gas-phase reaction Rh(EtCp)(cod) + NH3 → Rh(NH2)(cod) + EtCpH, cod: 1,5-cyclooctadiene; transition-state theory on PBE0-D3(BJ) (remark: not checked against measurements; the saddle lies below the separated products; the barrier from the reactants' complex may be much higher); lg(k′/s⁻¹) at 200 °C and 100 Pa coreactant partial pressure, pseudo-first-order: -13.6; lg(k′/s⁻¹) at 300 °C and 100 Pa coreactant partial pressure, pseudo-first-order: -10.8; lg(k′/s⁻¹) at 400 °C and 100 Pa coreactant partial pressure, pseudo-first-order: -8.9
cubic RuAl in Pm$\bar{3}$m, carbon at an interstitial site ($\mathrm{C_{i}}$), most stable position, C coordination: 2 Al + 4 Ru, C precursor: CH$_4$, by-product: H$_2$; RPBE on rescaled r2SCAN geometries (remark: not checked against measurements); solution energy E$_{sol}$ excluding zero-point energy: 2.62 eV; energy of solution corrected for zero-point vibrations using r2SCAN frequencies: 2.10 eV
unsupported (010) nanosheet comprising 6 cationic layers of m-HfO$_2$ (P21/c), 1 HCl(ads) per side per cell, cell area 26 Å²; HSE06 on r2SCAN+rVV10 geometries (remark: this method missed its lab check; sensitive to the arrangement of H; the k-mesh can miss a band edge); ionisation potential from the bulk valence band maximum averaged over the two faces: 9.09 eV
one cobalt atom on a suspended hexagonal BN single layer with one boron monovacancy; rev-vdW-DF2 on r2SCAN+rVV10 geometries (remark: not checked against measurements; assumes that the spin changes freely; leaving the opening costs more); cross-layer diffusion barrier starting at the landing site: 1.23 eV
[Ni(H$_2$PO$_4$)$_2$(H$_2$O)$_4$] species in an aqueous medium, octahedral, triplet, ligand bound by 2 phosphoryl O, protonated at phosphoryl O ×4; ligand, in any protonation state: phosphate; B3LYP-D4/C-PCM with no outer waters; shortest bond length from Ni to the ligand's phosphoryl O: 2.069 Å; longest bond length from Ni to the ligand's phosphoryl O: 2.093 Å; distance from Ni to the nearest coordinated water oxygen: 2.095 Å; d$_{max}$(Ni–OH2): 2.107 Å
one Mo adatom on freestanding perfect 1H-MoS$_2$ monolayer with the in-plane lattice expanded by 2% biaxially; rev-vdW-DF2 on r2SCAN+rVV10 geometries (remark: the same calculation in r2SCAN+rVV10 missed its lab check); binding energy at the global-minimum site with respect to the free atom, positive if bound: 3.16 eV; E$_{TS}$ (through-sheet penetration, free atom = 0): -0.93 eV
bare (001) surface of C54-TiSi$_2$, Cl atom (bonded to Ti of the surface) of reacted MoO2Cl2 (split into ClMoO2 (on Si and Ti) and Cl (on Ti)), surface coverage 0.64 nm⁻²; RPBE ΔSCF on r2SCAN+rVV10 geometries (remark: not checked against measurements; the thin slab distorts; the surface is metastable, as it has a lower form; other products may be lower); ΔBE(Cl 2p3/2) vs. Cl bonded to Mo in MoO$_2$Cl$_2$(g) (adsorbate-free surface work function Φ added): -4.67 eV
4H-SiC, oxygen-nitrogen pair ($\mathrm{O_{i}}$–$\mathrm{N_{i}}$), 4H polytype, charge -1, Cs symmetry, atom: the defect's N, with 1 C and 2 Si as neighbours; r²SCAN; ω$_E$ (stiffest axis, all other atoms clamped): 1106 cm-1; Einstein-oscillator wavenumber ν̃_E for one atom vibrating along its second-stiffest axis in an otherwise rigid lattice: 825 cm-1; Einstein-oscillator wavenumber ν̃_E for one atom vibrating along its axis of smallest force constant in an otherwise rigid lattice: 332 cm-1
MoSi2 in I4/mmm, Cu migration by the vacancy mechanism, on Si's site, paired with a vacancy of Si, rich limits set by the pure elements or spontaneous vacancies, ignoring other compounds; PBEsol on r2SCAN geometries (remark: the same calculation in r2SCAN missed its lab check; may not be converged with the cell's size; a lower, disordered structure isn't counted; diffusion in real samples may be far faster); E$_a$ for diffusion, equilibrium c$_v$, Mo-rich: 2.70 eV; E$_a$ for diffusion, equilibrium c$_v$, Si-rich: 3.61 eV
gas-phase ligand exchange Ru(EtCp)2 + AlCl3 → Ru(EtCp)Cl + Al(EtCp)Cl2; ωB97X-D3(BJ); Δ$_r$S(298 K, 1 bar): 47.7 J/(mol K); ZPE contribution to the enthalpy of reaction: -1.9 kJ/mol
beta-Ga$_2$O$_3$ in C2/m, migration of the $\mathrm{Si_{Ga}}$–$\mathrm{v_{Ga}}$ pair, path: the lowest for long-range travel within one plane, charge -2; HSE06 (remark: depends on the cell's size; a rival form or path lies close; not checked against measurements); migration volume ΔV$_m$ = ∂E$_m$/∂P: 3.8 Å^3; strain derivative of the migration barrier for biaxial strain in the (001) plane (tensile positive): -141 meV/%; slope of the hopping barrier versus tensile strain for uniaxial loading along [100]: 21 meV/%
orthorhombic Ti$_3$B$_4$ in Immm, structure optimized with r2SCAN, axes chosen so that c > b > a; LAK + Boltzmann transport with a constant mean free path (remark: not checked against measurements); Δρ$_⊥$/ρ$_0$ (orbital, averaged over three axes, Bλ = 100 T·nm): 1.4 %; Δρ$_⊥$/ρ$_0$ (orbital, averaged over three axes, Bλ = 1000 T·nm): 35 %; longitudinal orbital magnetoresistance Δρ/ρ at Bℓ = 100 T nm, averaged over three axes: 0.45 %; longitudinal orbital magnetoresistance Δρ/ρ at Bℓ = 1000 T nm, averaged over three axes: 11 %
amorphous Al$_2$O$_3$ with 7.2×10¹⁴ OH/cm², reaction C3H9OSi* + H2 → C3H10OSi + H* at a full inhibitor layer of (diethylamino)trimethylsilane (bound by SiMe3(NEt2) + H* → SiC3H9* + C4H11N; 2.7 per nm²), 1.11 nm² supercell; rev-vdW-DF2//r2SCAN+rVV10 (remark: r2SCAN+rVV10 missed its lab check on layers' densities and losses; one patch of a glass that a learned potential made; the slab has a lower form); activation energy from the adsorbed state: 1.67 eV; transition-state energy relative to the separated reactants: 1.62 eV; reaction energy from the separated reactants to the adsorbed products: 0.99 eV; reaction energy including product desorption, relative to the separated reactants: 2.09 eV; by-product desorption energy: 1.09 eV
SiH3(NMe2) adsorbed on α-cristobalite SiO2(101) with 4.9 single silanols per nm², undissociated, 0.61 molecules/nm²; ωB97M-V//r2SCAN+rVV10 (remark: the same calculation in r2SCAN+rVV10 missed its lab check); electronic adsorption energy ΔE$_{ads}$, exothermic negative: -0.70 eV
disordered RuO$_2$ on Ru(0001) with an OH density of 3.8 nm⁻² (ruthenium native-oxide model), acetylacetone (enol) adsorbed, in-plane cell area 1.57 nm², pressure of the gas 10 Pa; transition-state theory on r2SCAN+rVV10 (remark: not checked against measurements; one patch of a glass that a learned potential made); log10 of the equilibrium fractional coverage of the molecular (non-dissociated) precursor state at 250 °C, ignoring its reactions: -1.9
AlN(10-10), with one F on each top Al and one H on each top N, after replacing 2.2 N per nm² by 3 F each, reaction N(surface) + 3 HF(g) → 3 F(surface) + NH3(g), 0.93 nm² surface cell; RPBE//r2SCAN+rVV10 (remark: not checked against measurements; a rebuilt layer, which a real surface needn't reach); mean energy change of the reaction on going from zero to this coverage: -1.70 eV; avg. reaction energy, initial coverage 1.1 nm⁻², final coverage as stated: -1.43 eV
clean Rh(111), reaction Ru(dmbd)(CO)3 → Ru(dmbd)(CO)2* + CO* (dissociative adsorption; dmbd = 2,3-dimethylbutadiene), 0.99 nm² surface cell; r2SCAN+rVV10 (remark: r2SCAN+rVV10's magnetism here may be an artefact); zero-point energy correction to the adsorption energy before reaction: -0.02 eV; ZPE contribution to the overall reaction energy, from the separated reactants to the product: -0.04 eV
surface site with coordination number 5 on α-AlF$_3$(01$\bar{1}$2), reaction Al(CO)2* + 3 F* → Al vacancy + AlF3(CO)2(g) at a top Al atom (originally bonded to 5 F), 1.92 nm² surface cell; ωB97M-V//r2SCAN+rVV10 (remark: not checked against measurements; a state may be metastable); energy change on desorption of the etch product: 3.51 eV
3R-MoS2 in R3m, interstitial Ti; r2SCAN+rVV10 (remark: this charge state isn't settled); Q$_{Bader}$(Ti), q = +1: 1.48 e; Q$_{Bader}$(Ti), q = 0: 1.51 e
GaN in P6$_3$mc, ordered alloy with Al substituting for 1 of 6 Ga atoms, hexagonal wurtzite, P31m-symmetric Ga$_5$AlN$_6$ cell with no net charge, stretched along [0001], free of lateral and shear stress; GGA-PBEsol; true stress at 1% elongation: 3.45 GPa; true stress at 2.5% elongation: 8.60 GPa; true stress at 5% elongation: 16.8 GPa; true stress at 7.5% elongation: 24.2 GPa; true stress at 10% elongation: 30.2 GPa; true stress at 12.5% elongation: 34.2 GPa
clean Ru(0001), HfCl4 adsorbed on a full inhibitor layer of pivalic acid (bound by tBuCOOH → C5H9O2* + ½ H2; 3.8 per nm²), 1.57 nm² supercell; rev-vdW-DF2//r2SCAN+rVV10 (remark: not checked against measurements); molecular adsorption energy (negative if bound): -0.44 eV
HfZrO4 in Pc, W on Hf's site, net spin 1 μB at charge +1 and 2 μB at charge 0; DD-r2SCAN; mass-weighted lattice relaxation ΔQ between the +1 and 0 charge states: 1.58 amu^½ Å; max. atomic displacement, +1/0: 0.11 Å
the transition state of the gas-phase ligand exchange MoOF4 + Si2H6 → MoH(O)F3 + SiH3SiH2F, singlet path; ωB97X-V; imaginary frequency ν‡ (absolute value): 208 cm-1; length of the additional Mo-Si bond between the two reactants: 3.04 Å; Mo-Si Mayer bond order (extra bond between the reactants): 0.23; Hirshfeld fragment charge (first reactant): -0.02 e
HfO$_2$ (monoclinic, (010) orientation) between TiN(001) electrode layers, added Ti atom (bonded to 5 O at 1.79 to 2.16 Å; 3.3 Å into the monoclinic HfO2(010) from the electrode's outer plane) at Ti on Hf's site (3.3 Å into the monoclinic HfO2(010) from the electrode's outer plane) in a stack; LAK ΔSCF on r2SCAN geometries (remark: atoms' shifts narrowly missed their lab check; one small model of the interface; the stack has a lower, rebuilt form; includes a wider rearrangement of the stack; a final state screened by an electron from the metal, up to 1 eV under the poorly screened one); E$_B$(Ti 2p3/2) relative to E$_F$, calibrated to one measured peak: 456.35 eV; Ti 2p core-level shift relative to the mean binding energy inside the defect-free electrode: 1.39 eV